compound & space group & functional & remark & formation energy per atom [eV per atom] \\
\hline
hexagonal CuBa₂LiAs₂ & #187 & PBEsol+D3(BJ) & doubtful: it includes the strain energy of another functional's geometry & -0.87 \\